DFT results

crystal  case  method  remark  result
Si(100)-(2×1):OH,H with one OH and one H per dimer and the OH groups aligned along one side of the row  reaction O-H* + Sn(NMe2)4 → O-Sn(NMe2)3* + HNMe2 (first ligand exchange), 1.18 nm² simulation cell  HSE06-D3(BJ)//r2SCAN+rVV10  r2SCAN+rVV10 missed its lab check on barriers; a lower path may exist  activation barrier (from the adsorbed state) 0.12 eV; transition-state energy (relative to the separated reactants) -1.16 eV; reverse barrier (from the adsorbed products) 0.68 eV; overall barrier (largest rise from any state to a later one, desorption included) 0.44 eV
clean GaAs(110)  reaction Ga(CH3)3(g) → Ga(CH3)2* + CH3* (dissociative adsorption; Ga(CH3)2 goes to the Bi atom and CH3 to the Ga atom) at two bonded surface atoms (bare Ga and bare Bi), 1.35 nm² cell  rev-vdW-DF2//r2SCAN+rVV10  r2SCAN+rVV10 missed its lab check on barriers; a barrierless path may exist  activation barrier (largest rise from a minimum to a saddle) 0.21 eV; transition-state energy (relative to the separated reactants) -0.21 eV; reverse barrier 0.67 eV; overall barrier (largest rise from any state to a later one) 0.21 eV
hydroxylated (111) surface of bixbyite-type In2O3, bearing 3.4 bridging OH groups per square nanometre  reaction OH* + NH3 → NH2* + H2O (surface group's replacement), 1.78 nm² simulation cell  HSE06-D3(BJ)//r2SCAN+rVV10  not checked against measurements; the barrier may be largely the molecule's release from another site  activation barrier (from the adsorbed state) 0.97 eV; transition-state energy (relative to the separated reactants) -0.13 eV; reverse barrier (from the adsorbed products) 0.41 eV; overall barrier (largest rise from any state to a later one, desorption included) 1.32 eV
uncovered monoclinic ZrO2 (-111)  ligand transfer O* + COCl2 → O-COCl* + Cl*, which hands Cl to a top Zr atom (originally bonded to 6 O), in-plane supercell area: 1.33 nm2  RPBE//r2SCAN+rVV10  not checked against measurements; a lower path may exist  activation barrier (from the adsorbed state) 0.23 eV; transition-state energy (relative to the separated reactants) 0.43 eV; reverse barrier 1.85 eV; overall barrier (largest rise from any state to a later one) 0.43 eV
OH-terminated α-cristobalite SiO2(101) with 4.9 OH nm⁻² as single silanols  reaction Ge-O-H* + SiH(NMe2)3 → Ge-O-SiH(NMe2)2* + HNMe2 (next cycle's ligand exchange; following O-H* + GeCl4 → O-GeCl3* + HCl and then O-GeCl3* + H2O → O-GeCl2(OH)* + HCl and then O-GeCl2(OH)* + H2O → O-GeCl(OH)2* + HCl and then O-GeCl(OH)2* + H2O → O-Ge(OH)3* + HCl; the grafted Ge is bonded to one O of the surface), computational cell spanning 1.63 nm^2  RPBE//r2SCAN+rVV10  r2SCAN+rVV10 missed its lab check on barriers; a higher saddle may lie on the way; a lower path may exist  activation barrier (from the adsorbed state) 0.58 eV; transition-state energy (relative to the separated reactants) 0.84 eV; reverse barrier (from the adsorbed products) 1.08 eV; overall barrier (largest rise from any state to a later one, desorption included) 0.84 eV
hydroxylated β-Ga2O3(010), with 5.8 terminal OH and 5.8 bridging OH per nm²  reaction O-H* + SnCl4 → O-SnCl3* + HCl (first ligand exchange), 1.37 nm² cell  HSE06-D3(BJ)//r2SCAN+rVV10  r2SCAN+rVV10 missed its lab check on barriers  activation barrier (from the adsorbed state) 1.36 eV; transition-state energy (relative to the separated reactants) -0.53 eV; reverse barrier (from the adsorbed products) 0.10 eV
H-terminated Si(001)-(2×1)  reaction Ge2H6(g) + H* → GeH3* + GeH4(g) (exchange with a surface group; the molecule's Ge atom gives one of its own H atoms to the leaving group, and takes the surface's) at a surface Ge atom next to Ge, 2.36 nm² simulation cell  RPBE//r2SCAN+rVV10  not checked against measurements  activation barrier (largest rise from a minimum to a saddle) 1.26 eV; reverse barrier (largest rise from a minimum to a saddle) 1.54 eV
β-Si3N4(10-10) with 4.5 NH2 and 4.5 NH per nm²  etch step (*N)2Si(OH)2 + H2O(g) → (*N)Si(OH)3 + *NH (H2O breaking the Si-N back bond; once the site has reacted with 1 H2O), 1.32 nm² cell  HSE06-D3(BJ)//r2SCAN+rVV10 with a ωB97M-V cluster correction  r2SCAN+rVV10 missed its lab check on barriers; a lower path may exist  activation barrier (from the adsorbed state) 2.45 eV; transition-state energy (relative to the separated reactants) 1.84 eV; reverse barrier 2.04 eV
hydrogen-covered InN(0001)  reaction Al(CH3)3(g) + H* → Al(CH3)2* + CH4(g) (exchange with a surface group; the molecule's C atom bonds to the surface group's H atom, and the rest of the molecule stays on the surface) at a surface In atom, 3/4 ML H, 1.30 nm² supercell  rev-vdW-DF2//r2SCAN+rVV10  not checked against measurements; a carrier lies partly on the slab's underside; the barrier may be largely the molecule's release from another site  activation barrier (from the adsorbed state) 1.00 eV; transition-state energy (relative to the separated reactants) 0.02 eV
H-terminated Ge(001)-(2×1) except at the reaction site  reaction Si3H8(g) → Si2H5* + SiH3* (dissociative adsorption; Si2H5 goes to the Ge atom and SiH3 to the Sn atom) at the two atoms of one dimer (bare Ge and bare Sn), 2.56 nm² simulation cell  HSE06-D3(BJ)//r2SCAN+rVV10  r2SCAN+rVV10 missed its lab check on barriers; one fragment hasn't reached its own site  activation barrier (from the adsorbed state) 0.30 eV; transition-state energy (relative to the separated reactants) -0.50 eV; overall barrier (largest rise from any state to a later one) 0.30 eV
bare Pt(111)  reaction N2H4 → NH2* + NH2* (dissociative adsorption), 1.07 nm² cell  RPBE//r2SCAN+rVV10  r2SCAN+rVV10 missed its lab check on barriers; a structure isn't fully relaxed; its electronic state is in doubt  activation barrier (from the adsorbed state) 0.86 eV; transition-state energy (relative to the separated reactants) 0.12 eV; reverse barrier 0.36 eV
H/Ge(110) surface, H-covered everywhere but the reaction site  reaction CH3* + H* → CH4(g) (recombinative desorption) at two top atoms that face each other across a trough (Ge-CH3 and Ge-H), 1.36 nm² simulation cell  HSE06-D3(BJ)//r2SCAN+rVV10  r2SCAN+rVV10 missed its lab check on barriers; a state with two lone dangling bonds may have a lower, spin-polarized form  activation barrier (from the start of the path) 2.29 eV; reverse barrier (from the adsorbed products) 1.04 eV
ZnSnO3 with an amorphous structure  reaction Zn-O + H2 → Zn-H + H-O of one molecule with one Zn-O bond, one representative scissile bond (1.99 Å), attacked Zn centre bound to 4 O, leaving-group O bound to 4 Zn at 90°, 109° and 113° to the scissile bond  r2SCAN on r2SCAN+rVV10 geometries  barely checked against measurements; a learned potential made the glass; other bonds change too; probably about 0.2 eV too low, to judge by coupled cluster on molecules; the search is unsure in glasses with a metal; reducing the cations instead may be far more favourable; includes the molecule's move from another atom, where it may react more easily; a higher saddle may lie on the way  activation barrier (from the molecule's lowest state beside the bond) 0.56 eV
amorphous Zn2SiO4  reaction Si-O + NH3 → Si-NH2 + H-O of one molecule with one Si-O bond, at one 1.63 Å bond picked as typical, with the attacked Si bonded to 4 O, and the leaving O to 1 Si and 2 Zn at angles of 124° and 129° to the bond  r2SCAN on r2SCAN+rVV10 geometries  barely checked against measurements; a learned potential made the glass; other bonds change too; probably about 0.2 eV too low, to judge by coupled cluster on molecules; the search is unsure in glasses with a metal; includes the molecule's move from another atom, where it may react more easily; the attacked bond doesn't fully break  activation barrier (from the molecule's lowest state beside the bond) 1.67 eV
fluorinated (-111) facet of m-HfO2 carrying 18.3 F per square nanometre  ligand transfer F* + In(CH3)3 → CH3* + InF(CH3)2, which hands CH3 to a top Hf atom (originally bonded to 5 F and 3 O), in-plane supercell area: 1.31 nm2  r2SCAN+rVV10  this method missed its lab check on barriers; a barrierless path may exist; a lower path may exist; the starting site has a lower form; the surface is metastable, as it has a lower form  activation barrier (from the adsorbed state) 0.47 eV; transition-state energy (relative to the separated reactants) -0.17 eV; reverse barrier (from the adsorbed products) 0.80 eV
InGaZnO4 with an amorphous structure  reaction Zn-O + H2S → Zn-SH + H-O of one molecule with one Zn-O bond, at one 1.97 Å bond picked for a low transition state and for a low product, with the attacked Zn bonded to 4 O, and the leaving O to 2 Zn and 2 In at angles of 84°, 113° and 166° to the bond  r2SCAN+rVV10  barely checked against measurements; a learned potential made the glass; other bonds change too; probably about 0.2 eV too low, to judge by coupled cluster on molecules; the search is unsure in glasses with a metal; includes the molecule's move from another atom, where it may react more easily; the attacked bond doesn't fully break  activation barrier (from the molecule's lowest state beside the bond) 0.19 eV
otherwise H-covered diamond(110) surface  reaction NH2* → NH* + H* (decomposition of an adsorbed fragment; the group's H moves to a surface C atom that is bonded to its site) at two bonded surface atoms (C-NH2 and bare C), computational cell spanning 1.07 nm^2  RPBE//r2SCAN+rVV10  r2SCAN+rVV10 missed its lab check on barriers  activation barrier 1.61 eV; reverse barrier 1.57 eV
bare monoclinic WO3(001)  reaction WF6 → WF5* + F* (dissociative adsorption), 1.08 nm² cell  rev-vdW-DF2//r2SCAN+rVV10  r2SCAN+rVV10 missed its lab check on barriers  activation barrier (from the adsorbed state) 0.56 eV; transition-state energy (relative to the separated reactants) 0.11 eV; reverse barrier 0.40 eV; overall barrier (largest rise from any state to a later one) 0.56 eV
amorphous Al2O3 with 7.2 F per nm²  etch step HF(g) → F (on 1 Al) + H (on 1 O), with the surface's O-Al and O-Al parted (HF splitting its H-F bond, starting over Al and O), 1.11 nm² cell  RPBE//r2SCAN+rVV10  not checked against measurements; one patch of a glass that a learned potential made; the surface is metastable, as it has a lower form  activation barrier (from the adsorbed state) 0.49 eV; transition-state energy (relative to the separated reactants) -0.13 eV; reverse barrier 1.14 eV
otherwise uncovered (110) surface of AlAs  reaction Al(CH3)2* → AlCH3* + CH3* (decomposition of an adsorbed fragment; the group's CH3 moves to a surface Al atom that is bonded to its site, and its Al atom bonds to a surface As atom that is two bonds from its site) at two bonded surface atoms (Al-CH3 and As-Al(CH3)2), 1.36 nm² simulation cell  ωB97M-V//r2SCAN+rVV10  r2SCAN+rVV10 missed its lab check on barriers; the surface rearranged as it relaxed  activation barrier (largest rise from a minimum to a saddle) 0.40 eV; reverse barrier 0.27 eV
hydroxylated rutile SnO2(110), with 4.7 terminal OH and 4.7 bridging OH per nm²  reaction OH* + EtOH → OEt* + H2O (surface group's replacement), 1.29 nm² cell  rev-vdW-DF2//r2SCAN+rVV10  not checked against measurements; a lower path may exist; sensitive to the slab's thickness  activation barrier (from the adsorbed state) 0.86 eV; transition-state energy (relative to the separated reactants) 0.17 eV; reverse barrier (from the adsorbed products) 0.62 eV
H-terminated 4H-SiC(11-20)  reaction CH4(g) + H* → CH3* + H2(g) (exchange with a surface group; the two bonds swap partners) at a surface Si atom, computational cell spanning 1.07 nm^2  HSE06-D3(BJ)//r2SCAN+rVV10 with a ωB97M-V cluster correction  not checked against measurements  activation barrier (from the adsorbed state) 3.66 eV; transition-state energy (relative to the separated reactants) 3.51 eV; reverse barrier (from the adsorbed products) 3.29 eV; overall barrier (largest rise from any state to a later one, desorption included) 3.66 eV
clean Ag(111)  reaction AlMe3 → AlMe2* + Me* (dissociative adsorption), 1.15 nm² simulation cell  RPBE//r2SCAN+rVV10  r2SCAN+rVV10 missed its lab check on barriers  activation barrier (from the adsorbed state) 0.72 eV; transition-state energy (relative to the separated reactants) 1.10 eV; reverse barrier 0.01 eV; overall barrier (largest rise from any state to a later one) 1.10 eV
a-Si:H with C_H = 10 at.% (simulation cell: H12Si108)  reaction Si-Si + HBr → Si-Br + H-Si of one molecule with one Si-Si bond, single site chosen for low TS energy: bond length 2.43 Å, attacked Si bound to 4 Si, leaving Si bound to 4 Si at 94°, 104° and 126° to the reacting bond  r2SCAN+rVV10  barely checked against measurements; a learned potential made the glass; probably about 0.2 eV too low, to judge by coupled cluster on molecules  activation barrier (from the molecule's lowest state beside the bond) 0.36 eV